Simulation summary

## tetragonal SrSc4Pd5 (P4/mmm, No. 123)
DFT-r2SCAN results
volume: 19.2 Å³/atom

## PaZrMoO6 (P-31c)
r2SCAN+U shifted to the HSE06 gap results
refractive index at 589 nm (across c): 2.39
refractive index at 589 nm (along c): 2.17

## trigonal ThPa2O6 (P-3m1, No. 164)
DFT-r2SCAN results
mean Bader basin volume (Th): 17.0 Å³
mean Bader basin volume (Pa): 16.4 Å³
mean Bader basin volume (O): 12.6 Å³

## hexagonal FrNpTe2 (P63/mmc, No. 194)
r2SCAN+rVV10 results
electrons per atom (filled shells, Np 6d): 1.9
electrons per atom (filled shells, Np 5f): 4.2
band centre from the valence band top (filled shells, Np 5f): -0.84 eV
electrons per atom (filled shells, Te 5s): 1.7
band centre from the valence band top (filled shells, Te 5s): -10.80 eV
electrons per atom (filled shells, Te 5p): 4.7

## orthorhombic Mg2PdIn5 (Cmcm, No. 63)
DFT-r2SCAN results
quadrupole coupling size (Pd): 50.7 MHz
highest NQR line (Pd): 14.1 MHz

## orthorhombic Na2LiAlP2 (Cmce, No. 64)
DFT-r2SCAN results
quadrupole coupling size (Al): 0.674 MHz
highest NQR line (Al): 0.197 MHz

## triclinic C10H6N2O4 (P-1, No. 2)
r2SCAN+rVV10 results
shear modulus: 5.5 GPa
Young's modulus: 14.4 GPa
Poisson ratio: 0.32
density: 1.69 g/cm³
hydrostatic bulk modulus: 10.6 GPa
universal anisotropy index: 11

## triclinic C15H17N3OS (P-1, No. 2)
r2SCAN+rVV10 results
energy above hull: 213 meV/atom
cohesive energy: 4.81 eV/atom
density: 1.40 g/cm³

## orthorhombic ScWB3 (Cmcm, No. 63)
DFT-r2SCAN results
remark: metallic, and in good metals electrons carry most of the heat
bulk over shear modulus: 1.12
longitudinal sound speed: 8.12 km/s
transverse sound speed: 5.18 km/s
mean sound speed: 5.69 km/s
Debye temperature: 789 K
minimum lattice thermal conductivity: 2.2 W/(m K)

## hexagonal ordered Ba0.5Sr0.5Pt (P-6m2, No. 187)
DFT-r2SCAN results
shear modulus: 22.3 GPa
Young's modulus: 59.3 GPa
Poisson ratio: 0.33
density: 8.79 g/cm³
hydrostatic bulk modulus: 56.0 GPa
universal anisotropy index: 0.28

## ZrMnGe (Pnma)
DFT-r2SCAN results
mean Bader basin volume (Zr): 15.3 Å³
mean Bader basin volume (Mn): 14.4 Å³
mean Bader basin volume (Ge): 21.5 Å³

## triclinic C16H20N10O8Zn (P-1, No. 2)
r2SCAN+rVV10 results
nearest neighbours (Zn–O): 2.08 Å